indium selenide In₇Se₁₀ (R32, #155), (112̄0)-oriented surface, terminated by Se over 2 Se, from the bulk band edges
functional: HSE
electron affinity (EA): 4.31 eV

LaCo2B2 (I4/mmm), (101) surface, ending in half a plane of La over Co
functional: r²SCAN
mean in-plane tensile surface stress: 1.2 N/m

beta-gallium oxide, sulfur–carbon defect pair (SO–CO)
functional: PBE0
remark: C_O–S_O(+6) may not be converged; the host may rearrange around C_O–S_O(+6)
complex binding energy (energy released on pairing) for C(O)•••• + S(O)•• -> (C(O)-S(O))••••••: -1.05 eV

sellaite (magnesium fluoride), copper at an interstitial site (Cuᵢ)
functional: r2SCAN with HSE06 band edges
ZPL energy for electron capture by the +2 charge state: 6.17 eV
Franck–Condon shift for electron capture at charge +2: 2.02 eV
⟨ħω⟩ (e⁻ capture, initial q = +2): 60 meV
Huang–Rhys factor S (lower bound, electron capture, q = +2): 34.0
classical ΔEb for nonradiative electron capture at charge +2: 2.13 eV
peak photon energy emitted if electron capture by the +2 charge state is radiative: 4.15 eV

strontium tungsten oxide Sr₂WO₅ (Pnma, #62), (001)-oriented surface, terminated by Sr over O
functional: r²SCAN
mean in-plane tensile surface stress: 0.6 N/m

magnesium cadmium zinc telluride MgCdZn₂Te₄ (I4̄2m, #121), cobalt dopant on a magnesium site (CoMg)
functional: r2SCAN+rVV10 with HSE06 band edges
remark: further charges may be stable
full width at half maximum of the emission band at 300 K for hole capture at charge -1: 0.23 eV

ScMg₁₋ₓAlₓ (x = 0.767) (Pm3̄m, #221), substitutionally disordered alloy
functional: r²SCAN
E_mix: -21.1 meV atom⁻¹
regular-solution coefficient of the mixing energy: -0.236 eV per shared site
net magnetic spin moment μ_spin: 0.00 μB/atom
density: 2.97 g/cc
relative volume deviation from Vegard's law: -0.5 %

scandium nickel silicide Sc₂NiSi₂ (C2/m, #12), (010)-oriented surface, terminated by Sc₂NiSi₂ over Sc₂NiSi₂
functional: r²SCAN
surface energy per unit area: 2.01 J/m2

lanthanum gadolinium oxide La₁₅GdO₂₄ (C2, #5), (001)-oriented surface, terminated by La₃GdO₆ over LaO₂ and, on the other side, terminated by LaO₂ over O
functional: r²SCAN
γ_avg: 0.94 J/m2
position of filled surface states above the valence band edge: 0.30 eV
energy of the lowest unoccupied surface state below the CBM: 0.40 eV
average of the principal surface stresses (mean of both faces, tension positive): 0.1 N/m

MgCdSi₂P₄ (I4̄, #82), magnesium vacancy (VMg), at the allowed chemical potentials that minimize its formation energy
functional: r2SCAN with HSE06 band edges
energy of formation for net charge -1 with the electron chemical potential at the VBM: 3.32 eV
energy of formation for net charge -2 with the electron chemical potential at the VBM: 4.24 eV

IGZO (P2/m, #10), vacancy–aluminum defect pair (VIn–AlZn), ordered alloy phase
functional: HSE
remark: Al_Zn–v_In(+1) can rearrange into a lower defect; the host may rearrange around Al_Zn–v_In(+1); Al_Zn–v_In can rearrange into a lower defect
total magnetic moment in charge state +1: 1 μ_B

CoB (Pnma), (210) surface, ending in B over Co
functional: r²SCAN
mean in-plane tensile surface stress: 4.7 N/m

ordered Hf₀.₅Zr₀.₅O₂ (Pc, #7), hydrogen–tungsten defect pair (Hᵢ–W(Hf)), ordered alloy phase
functional: r²SCAN
(3+/2+) defect level above the top of the valence band: 2.30 eV
(2+/+) defect level above the top of the valence band: 2.56 eV
(+/0) defect level above the top of the valence band: 2.87 eV
(0/−) defect level above the top of the valence band: 3.43 eV
(−/2−) defect level above the top of the valence band: 3.77 eV

ScTiRu₂ intermetallic (Fm3̄m, #225), (110)-oriented surface, terminated by ScTiRu₂ over ScTiRu₂
functional: r²SCAN
mean in-plane tensile surface stress: 2.3 N/m

ordered Mg₀.₈Hg₀.₂S (R3m, #160), cobalt dopant on a magnesium site (CoMg), site 3a: 0 0 0
functional: r2SCAN with HSE06 band edges
ZPL energy for electron capture by the +1 charge state: 2.12 eV
Franck–Condon shift for electron capture at charge +1: 0.25 eV
⟨ħω⟩ (e⁻ capture, initial q = +1): 39 meV
Huang–Rhys factor S (lower bound, electron capture, q = +1): 6.4
classical ΔEb for nonradiative electron capture at charge +1: 3.54 eV
peak photon energy emitted if electron capture by the +1 charge state is radiative: 1.87 eV

rubidium iron oxide Rb₄Fe₂O₅ (C2/c, #15), (101̄)-oriented surface, terminated by Rb over a half-occupied layer of O and Rb₂Fe₂O₃
functional: r2SCAN+U
outward relaxation of surface Rb atoms relative to the slab center: 0.07 angstrom

monoclinic HfO2 (P21/c), Zr on Hf's site next to a vacancy of O
functional: r²SCAN
E(d = 3.57 Å) − E(nearest pair) for q = +2 (lowest found): 0.01 eV
E(d = 3.73 Å) − E(nearest pair) for q = +2 (lowest found): 0.01 eV
E(d = 3.92 Å) − E(nearest pair) for q = +2 (lowest found): 0.02 eV
E(d = 4.28 Å) − E(nearest pair) for q = +2 (lowest found): 0.01 eV
E(d = 4.52 Å) − E(nearest pair) for q = +2 (lowest found): 0.00 eV
E(d = 4.77 Å) − E(nearest pair) for q = +2 (lowest found): 0.00 eV

potassium praseodymium fluoride KPrF₄ (Pnma, #62), (101)-oriented surface, terminated by F over a half-occupied layer of F, K, a half-occupied layer of F and Pr
functional: r²SCAN
surface energy per unit area: 0.58 J/m2

monoclinic zirconia, strontium–magnesium defect pair (SrZr–MgZr)
functional: r²SCAN
remark: the host may rearrange around Mg_Zr–Sr_Zr(0)
metastable (0/−) defect level above the top of the valence band: 0.29 eV

kesterite CZTS, tin-on-zinc antisite (SnZn)
functional: r2SCAN with HSE06 band edges
remark: further charges may be stable
no. of unpaired electrons for defect charge +2: 0.00
no. of unpaired electrons for defect charge +1: 1
no. of unpaired electrons for defect charge 0: 0.00

Al6Ge5 (R-3c), Ge vacancy, site 18e at 0.35 0 0.25
functional: r2SCAN with HSE06 band edges
ZPL energy for electron capture by the 0 charge state: 0.46 eV
Franck–Condon shift for electron capture at charge 0: 0.13 eV
⟨ħω⟩ (e⁻ capture, initial q = 0): 24 meV
Huang–Rhys factor S (lower bound, electron capture, q = 0): 5.5
classical ΔEb for nonradiative electron capture at charge 0: 0.20 eV
peak photon energy emitted if electron capture by the 0 charge state is radiative: 0.33 eV

lanthanum chromium nitride La₃Cr₂N₆ (I4/mmm, #139), (001)-oriented surface, terminated by N over La
functional: r²SCAN
work function φ: 2.20 eV

yttrium magnesium selenide Y₂MgSe₄ (Fd3̄m, #227), (110)-oriented surface, terminated by a half-occupied layer of YSe₂ over YMgSe₂
functional: r2SCAN+rVV10
position of filled surface states above the valence band edge: 0.63 eV
mean in-plane tensile surface stress: -0.2 N/m

hafnon (hafnium silicate), vacancy–fluorine defect pair (VHf–FO)
functional: r²SCAN
remark: v_Hf(-4) may not be converged
complex binding energy (energy released on pairing) for F(O)• + V(Hf)′′′′ -> (F(O)-V(Hf))′′′: 2.48 eV